Calculated properties

| Compound | Space group | System | Theory | Result |
|---|---|---|---|---|
| CuPt-ordered InAlP₂ | - | (112̄0)-oriented surface, 8.0 Å slab | AM05 | conduction band minimum below the vacuum level 4.07 eV |
| MgCdTe₂ | #156 | (112̄0)-oriented surface, 9.2 Å slab | r2SCAN | conduction band minimum below the vacuum level 3.39 eV |
| SiGe5N8 | I-4 | - | r2SCAN | unit-cell parameter a 6.771 Å; cell length c 6.712 Å |
| Ge₆Te₅S | - | 2D sheet | LDA | conduction band minimum below the vacuum level 3.57 eV |